With r2SCAN meta-GGA, we obtain for an O atom (bonded to 1 In, 1 Ga and 1 Zn; 3.87 Å from the defect) at an O vacancy (charge +2; the missing O was bonded to 1 In, 1 Ga and 1 Zn; nearest metals Zn at 2.3 Å, Zn at 2.8 Å, Ga at 3.0 Å, Ga at 3.0 Å and In at 3.2 Å) in amorphous InGaZnO4 generated with a cooling rate of 3 K/ps (remark: not checked against measurements; a learned potential made the glass; without the cell's charged background, about 0.2 eV higher per unit of positive charge; with the core hole its sign may differ) an initial-state O 1s core-level binding energy shift relative to the O average in the defect-free film of 0.11 eV and an initial-state chemical shift of the O 1s XPS binding energy from the same atom's defect-free value of -0.16 eV.